We ran PBEsol ΔSCF on r2SCAN+rVV10 geometries on an O atom (bonded to C, and to Si of the surface) of intact adsorbed EtCOOH on dried amorphous SiO2, with strained, exposed Si and 1.4 free OH per nm² (coverage 0.69 per nm²) (remark: its lab check passed, but had no case like this; one small patch, and a learned potential made the glass; the surface is metastable, as it has a lower form; at best metastable, as a reacted form is lower) and found that its O 1s binding energy (referenced to the vacuum level of the adsorbate-free surface, calibrated to one measured line) is 539.71 eV and its O 1s BE shift from the substrate signal is 1.53 eV.